Calculated properties

r2SCAN meta-GGA predicts that palladium replacing gold in Ag₃Au₂La₃ (P31m, No. 157) (1/6 substitution) has a DOS near EF (about ±0.4 eV) of 0.718 states/eV per atom.